B1 SrSe, +1.2% [001] uniaxial strain
functional: GLLB-SC
hole effective mass mh* harmonically averaged over directions: 0.524 m0

Li4In3GaSe8 (R3m), +0.5% biaxial strain in the (0001) plane
functional: GGA-PBE
total energy per atom referenced to zero strain: 0.236 meV per atom
⟨σ∥⟩ (tension positive): 0.372 GPa

GeSi3C3Sn (P3m1), at 3 GPa
functional: rev-vdW-DF2
volume per atom: 14 Å3/atom

MnPSe₃ (#5)
functional: rev-vdW-DF2
average Se-site bond length (first coordination sphere): 2.432 Å

Cu2InAlO4 (Imm2), +1% biaxial strain in the (100) plane
functional: SevenNet-0+D3(BJ) (machine-learned potential)
total energy per atom referenced to zero strain: 2.502 meV per atom
⟨σ∥⟩ (tension positive): 3.325 GPa

NbVO5 (Pmn21), -2% uniaxial strain along [010]
functional: PET-OMat-S (machine-learned potential)
volume per atom: 14 Å3/atom

HgLiB₂C₂ (#164)
functional: GGA-PBE
volume per atom: 11 Å3/atom

Zr₃Ge₃N₈ (#166)
functional: GGA-PBE
effective mass of electrons: 0.54 m0